Calculated properties

We ran HSE06 hybrid DFT on neutral V<sub>Ga</sub> (next to 2 As and 2 Sb) in As<sub>2</sub>Ga<sub>4</sub>PSb (space group Amm2, #38) (pure-element reservoirs, 32-atom supercell) (remark: doubtful: it includes the strain energy of another functional's geometry) and found that its E<sub>f</sub> is 2.51 eV.
We ran PET-OMAD-S (machine-learned potential) on a neutral N vacancy (site 1 of 5) in Ta5WCN5 (space group Pm) (24-atom cell, from the pure elements) and found that its E<sub>f</sub> is 2.96 eV.
When neutral V<sub>O</sub> (2-fold site) in AlLiO<sub>6</sub>Si<sub>2</sub> (space group C222, #21) (pure-element reservoirs, 40-atom supercell) is calculated with HSE06 hybrid DFT, the E<sub>f</sub> is 6.03 eV.
We ran r2SCAN+D3(BJ) on neutral V<sub>Nb</sub> (next to 6 Se) in MoNbSSe<sub>3</sub> (space group Pmm2, #25) (pure-element reservoirs, 24-atom supercell) (remark: doubtful: the cell, or its vacuum, may be too small for this result) and found that its E<sub>f</sub> is 5.22 eV.
When neutral Al<sub>Sb</sub> (site 5 of 6) in AlAsGa<sub>6</sub>Sb<sub>6</sub> (space group R3m, #160) (pure-element reservoirs, 42-atom supercell) is calculated with r2SCAN meta-GGA, the E<sub>f</sub> is 1.79 eV.
We ran r2SCAN meta-GGA on a neutral Fe vacancy (site 3 of 3) in Fe3PtNi4 (space group Pmmm) (32-atom cell, from the pure elements) and found that its E<sub>f</sub> is 1.67 eV.
When neutral V<sub>Ag</sub> in AgAuIn<sub>4</sub> (space group P4/mmm, #123) (pure-element reservoirs, 24-atom supercell) is calculated with GGA-PBEsol, the E<sub>f</sub> is 0.62 eV.
We ran r2SCAN+SOC on neutral V<sub>Ca</sub> in BaCaGa<sub>2</sub>Si<sub>2</sub> (space group P6<sub>3</sub>/mmc, #194) (pure-element reservoirs, 36-atom supercell) and found that its E<sub>f</sub> is 2.68 eV.
When neutral Sb<sub>Pd</sub> (next to 3 Mg, 7 Pd and 2 Sb) in MgPd<sub>4</sub>Sb (space group C2/m, #12) (pure-element reservoirs, 36-atom supercell) is calculated with GGA-PBEsol, the E<sub>f</sub> is 0.39 eV.
When neutral N<sub>i</sub> in Sb<sub>5</sub>Ti<sub>11</sub> (space group C2, #5) (32-atom supercell, Sb-rich conditions) is calculated with GAM (remark: doubtful: it includes the strain energy of another functional's geometry), the E<sub>f</sub> is -0.72 eV.
We ran HSE06 hybrid DFT on neutral V<sub>O</sub> in MgNiO<sub>3</sub> (space group R-3, #148) (pure-element reservoirs, 40-atom supercell) (remark: doubtful: it includes the strain energy of another functional's geometry) and found that its E<sub>f</sub> is 1.12 eV.
We ran DFT-LDA on a neutral Ga-on-Al antisite (site 1 of 3) in GaAl3As4 (space group R3m) (under -2% of biaxial strain in the (0001) plane ({111} on the underlying cubic axes), 32-atom cell, from the pure elements) (remark: doubtful: it includes the strain energy of another functional's geometry) and found that its E<sub>f</sub> is 0.32 eV.
We ran GGA-PBEsol on neutral Ni<sub>Si</sub> in NiSi<sub>2</sub> (space group I4/mmm, #139) (-0.75% biaxial (001) strain, 24-atom supercell, Ni-rich conditions) and found that its E<sub>f</sub> is -0.92 eV.
We ran PET-MAD-S 1.6 (machine-learned potential) on a neutral Mo vacancy (site 1 of 2) in MoSiC2 (space group R3m) (32-atom cell, from the pure elements) and found that its E<sub>f</sub> is 3.02 eV.
We ran optB88-vdW on neutral V<sub>N</sub> (site 5 of 6) in Al<sub>3</sub>N<sub>8</sub>Sc<sub>5</sub> (space group P4mm, #99) (pure-element reservoirs, 32-atom supercell) (remark: doubtful: it includes the strain energy of another functional's geometry) and found that its E<sub>f</sub> is 4.24 eV.
When neutral V<sub>Al</sub> (site 5 of 5) in Al<sub>9</sub>CoMo<sub>2</sub> (space group P1, #1) (pure-element reservoirs, 36-atom supercell) is calculated with HSE06 hybrid DFT (remark: doubtful: it includes the strain energy of another functional's geometry), the E<sub>f</sub> is 2.29 eV.
We ran r2SCAN meta-GGA on neutral V<sub>Zn</sub> (site 1 of 2) in MgO<sub>2</sub>Zn (space group P-42<sub>1</sub>m, #113) (pure-element reservoirs, 32-atom supercell) (remark: doubtful) and found that its E<sub>f</sub> is 6.20 eV.
We ran r2SCAN+D3(BJ) on neutral V<sub>Ge</sub> in Ca<sub>2</sub>GeIn<sub>2</sub>Sr (space group Cmcm, #63) (pure-element reservoirs, 36-atom supercell) and found that its E<sub>f</sub> is 2.06 eV.
When neutral Zr<sub>i</sub> in C<sub>2</sub>VZr<sub>3</sub> (space group P6<sub>3</sub>/mmc, #194) (pure-element reservoirs, 36-atom supercell) is calculated with HSE06 hybrid DFT (remark: not the ground state; doubtful: it includes the strain energy of another functional's geometry), the E<sub>f</sub> is -1.45 eV.
When neutral V<sub>Ni</sub> (site 1 of 4) in Ni<sub>8</sub>Zn<sub>3</sub>Zr (space group P3m1, #156) (pure-element reservoirs, 36-atom supercell) is calculated with r2SCAN meta-GGA, the E<sub>f</sub> is 1.33 eV.
When neutral V<sub>P</sub> (site 1 of 3) in Ca<sub>2</sub>Cu<sub>6</sub>P<sub>5</sub> (space group I4/mmm, #139) (pure-element reservoirs, 26-atom supercell) is calculated with PET-MAD-S 1.6 (machine-learned potential), the E<sub>f</sub> is 1.56 eV.
When neutral V<sub>P</sub> (site 6 of 7) in Mo<sub>2</sub>Nb<sub>2</sub>P<sub>7</sub>Ta<sub>3</sub> (space group P3m1, #156) (pure-element reservoirs, 42-atom supercell) is calculated with r2SCAN meta-GGA, the E<sub>f</sub> is 4.39 eV.
We ran GGA-PBEsol on neutral Vac<sub>V</sub> (site 2 of 3) in C<sub>4</sub>Ti<sub>5</sub>V<sub>3</sub> (space group Cm, #8) (pure-element reservoirs, 36-atom supercell) and found that its E<sub>f</sub> is 4.47 eV.
We ran DFT-LDA on neutral Cu<sub>i</sub> in In<sub>2</sub>N<sub>4</sub>ScY (space group C2/m, #12) (pure-element reservoirs, 32-atom supercell) (remark: doubtful: it includes the strain energy of another functional's geometry) and found that its E<sub>f</sub> is 3.61 eV.